Q: What does PBEsol, Reuss's bound at 300 K give for Li2CuZn3 (space group P-3m1)?
A: The Reuss lower bound on the bulk modulus at T = 300 K from GGA-PBEsol is 61 GPa.

Q: What does r²SCAN give for G-phase Hf6Ni16Si7?
A: The volume is 12.5 Å³/atom.

Task: estimate the r²SCAN result for LaMgNSe (space group P3m1).
Answer: electronic contribution to the dielectric constant 5.88, lowest zone-center optical phonon frequency 89 cm^-1 and highest phonon frequency at Γ with the non-analytical term correction 644 cm^-1

Task: estimate the vdW-DF-cx result for scandium oxyiodide (ScOI) (space group Pmmn).
Answer: ρ_calc 4.58 g/cm3 and energy above the convex hull of competing phases 30 meV/atom

Q: What does GGA-PBEsol give for Sr5Au4 (space group P21/c)?
A: The volume is 30.1 Å³/atom.

Q: What does r²SCAN give for cadmium thiocyanate (Cd(SCN)2) (space group P21/c)?
A: The static relative permittivity is 11.8.

Task: estimate the the Bethe-Salpeter equation (on r2SCAN's bands) result for clinoenstatite-type magnesium metagermanate (gap: G0W0).
Answer: Bethe-Salpeter binding energy E_b of the first singlet exciton 0.557 eV, energy of the first bright exciton relative to the lowest singlet exciton 0.000 meV, offset above S_1 of the lowest singlet exciton that is not optically dark 0.000 meV, total oscillator strength per unit volume of the lowest-energy bright exciton 0.43 per nm³ and oscillator strength of the first bright exciton along its strongest polarization direction 1.3 per nm³

Task: estimate the HSE06 result for θ-Al2O3 (space group C2/m).
Answer: ΔE_f -3.13 eV atom⁻¹
As measured, Al2O3 (phase not stated) has a formation enthalpy of -1676 kJ/mol (298.15 K).